Computed values

antipolar Pbca-ZrO2 with 6.25% of the host cations replaced by potassium and 4.69% of the oxygen sites left vacant to compensate, fully relaxed, single Zr30K2O61 SQS by DFT (LDA) (remark: not checked against measurements; a more distorted form of the stress-free polar phase is lower) → energy relative to the polar Pca21 phase -22.7 meV per formula unit
Ni in No. 225, densely packed step exposing a triangular microfacet (step B) on the (111) facet, not reconstructed, height of one monolayer by RPBE on rescaled PBEsol geometries (remark: not checked against measurements; fitted to a few narrow terraces) → step-step repulsion coefficient A (in an energy per length of A/w² for terraces of width w) 95 meV Å
gas-phase reaction MoO2F2 + HN(CH3)2 → MoO2(N(CH3)2)F + HF by transition-state theory with Eckart tunneling on PW6B95-D3(BJ)//ωB97X-D3(BJ) (remark: the same calculation in ωB97M-V missed its lab check on rates) → log10 of the rate constant in cm³ molecule⁻¹ s⁻¹ (100 °C, high-pressure limit) -18.8, log10 of the rate constant in cm³ molecule⁻¹ s⁻¹ (200 °C, high-pressure limit) -17.9, log10 of the rate constant in cm³ molecule⁻¹ s⁻¹ (300 °C, high-pressure limit) -17.3, log10 of the rate constant in cm³ molecule⁻¹ s⁻¹ (400 °C, high-pressure limit) -16.8
non-crystalline In-Ga oxide of metal composition In:Ga = 1:1, O atom (bonded to 1 In and 2 Ga; 2.60 Å from the defect) at interstitial H (charge -1; as H on metal; nearest metals In at 1.8 Å, In at 2.1 Å, In at 3.1 Å, Ga at 3.3 Å and Ga at 3.3 Å) by DFT-r2SCAN (remark: such values missed their lab check; a learned potential made the glass; usually not the lowest form at this charge; includes a lasting rearrangement of the glass) → quadrupole coupling C_Q of ¹⁷O 5.33 MHz, field-gradient asymmetry η 0.43
a free-standing (112) film of 8 cation layers cut from tetragonal (P42/nmc) ZrO2, indexed on a 3.6 × 3.6 × 5.2 Å cell, with 1 × (O replaced by NH) on each face per 37 Å² cell by HSE06 on r²SCAN+rVV10 geometries (remark: not checked against measurements; sensitive to the arrangement of H; the k-mesh can miss a band edge) → electron affinity (from the bulk band edge, mean of both faces) 1.46 eV
SiO2(101) (α-cristobalite, 4.9 single silanols/nm²), band of the bend of OH bonded to Hf and Si (one mode per cell) at the reacting site before the step O-Hf(NEtMe)(OH)2* + H2O → O-Hf(OH)3* + HNEtMe (earlier: Hf(NEtMe)4 binds at O-H and loses NEtMe as HNEtMe, then H2O replaces the grafted group's NEtMe with OH, releasing HNEtMe (twice)), cell area 1.6 nm² by DFT-PBEsol (remark: such values missed their lab check in r2SCAN+rVV10) → harmonic wavenumber 933 cm-1
uncovered AlN(10-10), band of the antisymmetric C-H stretch of CH3 bonded to N (mixed with the C-H stretch of CH3 bonded to N; the 2nd highest in wavenumber of 3 such; 7 modes per cell) at the reacting site after the step Hf(NMe2)4 → Hf(NMe2)3* + NMe2*, cell area 0.9 nm² by rev-vdW-DF2 (remark: not checked against measurements; the product may have lower forms) → infrared intensity (per cell, field normal to the surface) 58 km/mol
inward migration of S at the Si-terminated h-MoSi2(10-11) surface, 1.4 S/nm², most stable surface site → most stable subsurface site within the top 2.15 Å by BEEF-vdW on rescaled rev-vdW-DF2 geometries (remark: not checked against measurements; the saddle leads to a state with a displaced host atom) → overall barrier (without zero-point energy) 5.46 eV
five-coordinate site of α-AlF3(01-12), ligand transfer F* + BCl3 → Cl* + BFCl2, which hands Cl to a top Al atom (originally bonded to 5 F), 1.92 nm² surface cell by RPBE//r²SCAN+rVV10 (remark: not checked against measurements) → energy of the most strongly bound state found (relative to the separated reactants) -0.16 eV
zinc-blende GaP, Sb dopant on a Ga site, total magnetic moment 0 μB for q = 0 and 1 μB for q = -1 by HISS (remark: this method missed its lab check) → transition level above valence band (0/-1) 2.40 eV, transition level below conduction band (0/-1) 0.14 eV
gas-phase reaction MoCp2 + Si(NH2)(OSiH3)3 → MoH(NHSi(OSiH3)3)Cp2, second reactant: a molecular model of an amino group on oxide; surface modeled: silicon oxynitride by PW6B95-D3(BJ)//ωB97X-D3(BJ) (remark: not checked against measurements) → reaction enthalpy at 298 K -100.0 kJ/mol
adsorbed Ta(CH3)3Cl splitting into adsorbed Ta(CH3)2Cl and adsorbed CH3 on the Al-terminated (110) facet of Al3Ta, precovered with 2.9 C2H5 nm⁻², surface cell area 1.4 nm² by rev-vdW-DF2 (remark: the saddle has no imaginary mode on a rigid slab) → Ta-C distance in the transition state (breaking bond) 3.76 Å, net Bader charge on the adsorbate in the transition state -1.58 e, zero-point correction to the forward barrier -0.04 eV
CH2NH2* dissociation to CHNH2* and H* on NiSi(010) with mixed Ni/Si termination (indexed with b < a < c) by RPBE//rev-vdW-DF2 → activation barrier from the adsorbed reactant 1.31 eV
F* on Ir(111) with 3.9 pre-adsorbed N* per nm², surface cell area 1.03 nm² by rev-vdW-DF2 → net Bader charge on the adsorbate -0.55 e, work function change on adsorption 0.36 eV, highest harmonic wavenumber of the adsorbate 510 cm-1
W in No. 229, W-site Os at an edge dislocation with b ∥ ⟨100⟩, slip vector ⟨100⟩ on (011), line sense along ⟨011⟩, one defect per 8.9 Å of dislocation length by DFT-PBEsol (remark: the same calculation in r2SCAN missed its lab check) → binding energy to the dislocation (positive if they attract) 1.49 eV
gaseous MnCp(CO)2(PH3), name: dicarbonyl(cyclopentadienyl)(phosphine)manganese by PBE0-D3(BJ)//ωB97X-D3(BJ) (remark: not checked against measurements; the double hybrid and the other functionals disagree) → vertical ionization energy 7.11 eV, adiabatic ionization energy 6.81 eV, adiabatic electron affinity (the anion is in loosely held pieces) 0.09 eV